Q: What does SCAN give for Ca₃In in Fm-3m (-2% isotropic strain within the (001) plane)?
A: The DOS within ~0.2 eV of EF is 0.701 states/eV per atom and the mean Fermi velocity ⟨vF⟩ is 4.138 10⁵ m/s.

Q: What does WC give for W₂CoPt in Pmm2 (under an applied pressure of 4 GPa)?
A: The DOS within ~0.2 eV of EF is 0.563 states/eV per atom and the mean Fermi velocity ⟨vF⟩ is 4.533 10⁵ m/s.

Task: estimate the r2SCAN meta-GGA result for a two-dimensional crystal of ZrSnSe₄ (uniaxial strain of +2% in the sheet plane, transverse to the shortest primitive vector, no Poisson relaxation).
Answer: DOS within ~0.2 eV of EF 0.163 states/eV per atom

Q: What does r2SCAN meta-GGA give for CuPd2AuSn2 in P-3m1 (at 7.5 GPa)?
A: The DOS within ~0.2 eV of EF is 0.239 states/eV per atom.

Task: estimate the DFT-LDA result for Hf2CS2 in I4/mmm (remark: doubtful).
Answer: DOS within ~0.2 eV of EF 0.090 states/eV per atom

Q: What does r2SCAN meta-GGA give for Ru₃NiCuAl₃ in Amm2?
A: The DOS within ~0.2 eV of EF is 0.889 states/eV per atom.

Q: What does PW91 give for beta-divanadium nitride?
A: The DOS within ~0.2 eV of EF is 0.537 states/eV per atom.

Q: What does DFT-LDA give for rock-salt tantalum(IV) carbide in Fm-3m?
A: The DOS within ~0.2 eV of EF is 0.308 states/eV per atom and the mean Fermi velocity ⟨vF⟩ is 9.687 10⁵ m/s.

Task: estimate the GGA-PBE result for Ba₂Ag₂CSe in P-6m2 (remark: doubtful).
Answer: DOS within ~0.2 eV of EF 0.086 states/eV per atom

Task: estimate the GGA-PBE result for a two-dimensional crystal of ordered ReSe₁.₅S₀.₅ (lattice fixed to that of Ta₂Se₃S).
Answer: DOS within ~0.2 eV of EF 0.712 states/eV per atom, spin polarization near EF 14.17 % and maximum spin magnetic moment on a single atom 0.237 μ_B

Task: estimate the GGA-PBE result for rutile VO2 in P42/mnm (+2.4% biaxial strain in the (001) plane, other dimensions held).
Answer: DOS within ~0.2 eV of EF 0.569 states/eV per atom, spin polarization near EF 97.26 %, maximum spin magnetic moment on a single atom 0.855 μ_B, E_strained − E_unstrained 16.21 meV/atom and average in-plane stress (tensile positive) 10.12 GPa

Task: estimate the r2SCAN meta-GGA result for HgSnAsBi in R3m (at 4 GPa).
Answer: DOS within ~0.2 eV of EF 0.393 states/eV per atom